According to HSE06, Mg on C's site next to Sn on C's site in C [Fd-3m] (charge -1, spin 1/2, about C1 symmetry, nucleus: C with 3 C at 1.43 to 1.55 Å and 1 Mg at 1.82 Å, with the most spin) has a smallest-magnitude principal value of the ¹³C hyperfine tensor of 116 MHz, a ¹³C hyperfine principal value A2 (intermediate in magnitude) of 116 MHz, an A(¹³C) principal value (largest in magnitude) of 261 MHz and a core polarisation term of the ¹³C isotropic HFCC of -57.6 MHz.
At the r2SCAN-D4/SMD//B3LYP-D4 level, NH4⁺-assisted cleavage by F⁻ of the Si–Ge bond in a SiH(GeH3)2-GeH3 cluster representing SiGe in water (microsolvated by 3 additional H2O, c(preassociated etchant) = 1 mol/L, associative path) (remark: this method missed its lab check) shows a complexation free energy at 25 °C (reactant complex minus separated reactants) of 30.9 kJ/mol, a Gibbs free energy of the first intermediate (adduct) relative to the separated reactants at 25 °C of 58.9 kJ/mol, a relative Gibbs energy ΔG of INT2 (bond cleaved, incoming group bound to the central atom, 25 °C, separated reactants as zero) of 87.8 kJ/mol, a ΔG(25 °C) for separated reactants → TS3 (H transfer accompanying Si–O formation) of 90.9 kJ/mol and a free energy of the product complex with respect to the isolated reactants at 25 °C of 6.0 kJ/mol.
According to TASK, V_O + N near the interface of a-SiO2 on a-InGaZnO4 (model 2) (0.5 angstroms inside the SiO2 (amorphous) from interface 2) (remark: one site in one model; shallow levels aren't counted; includes a wider rearrangement of the stack) has a stable charge state q at EF = EV (amorphous InGaZnO4) of 4 e.
At the LDA on r2SCAN+rVV10 geometries level, a metal-ferroelectric-metal stack of (001)-oriented P4mm PbZr0.5Ti0.5O3 and Rh(001) electrodes at zero bias (16 cation planes thick, ending in (Zr,Ti)O2 below and PbO above, ordered alloy, fcc Rh strained to fit the film, single domain, polarized toward the top interface) (remark: not checked against measurements; the electrode is strained by up to 6.0%) shows an electric field across the film thickness (negative when opposing the polarisation) of -0.7 MV/cm.
At the r²SCAN level, a Ga atom (bonded to 4 O; 3.67 Å from the defect) at an O vacancy holding one H (charge -1; as H on metal; the missing O was bonded to 3 Ga; nearest metals Ga at 2.0 Å, Ga at 2.0 Å, Ga at 2.6 Å, In at 3.2 Å and Ga at 3.3 Å) in amorphous In-Ga oxide (In:Ga = 1:2) (remark: such values missed their lab check; a learned potential made the glass; metals trap two of the electrons, and in HSE06 such forms are almost never as stable as charge +1) shows a NQCC C_Q for Ga-71 of -18.5 MHz and an electric field gradient asymmetry parameter of 0.57.
At the rev-vdW-DF2//r2SCAN+rVV10 level, the etch step (*NH)SiF(CH3)2 + HF(g) + NH3(g) → *NH2 + NH3(g) + SiF2(CH3)2(g) (HF breaking the last Si-N back bond, with NH3 as the proton's relay) on α-cristobalite SiO2 cut along the (101) plane and hydroxylated to 4.9 Q³ Si–OH groups per nm² (1.63 nm² surface cell) (remark: not checked against measurements) shows a ΔE_rxn with reactants and products at infinite separation of -0.57 eV, an energy of reaction from infinitely separated reactants to surface-bound products prior to desorption of -1.21 eV and a desorption energy E_des of both gas-phase products of 0.64 eV.
At the ωB97M-V/C-PCM//B3LYP-D4 with no outer waters level, the aqueous equilibrium [Cu(CN)(H2O)3] + CN⁻ ⇌ [Cu(CN)2(H2O)]⁻ + 2 H2O (ligand, in any protonation state: cyanide) (remark: the same calculation in ωB97M-V/SMD missed its lab check) shows a log10 of the complex formation constant at 25 °C of 14.1.
At the r2SCAN ΔSCF level, an N atom (bonded to 5 Ta at 2.18 to 2.29 Å; 3.2 Å from the defect's centre; in the electrode's outer plane) at N on O's site (2.1 Å into the amorphous HfO2 from the electrode's outer plane) in a stack of amorphous HfO2 sandwiched between TaN(001) electrodes with 4.8 additional O atoms/nm² (remark: atoms' shifts narrowly missed their lab check; one small model of the interface; the stack has a lower, rebuilt form; includes a wider rearrangement of the stack) shows a N 1s core-level shift (CLS) referenced to the same atom in the defect-free cell of 0.46 eV.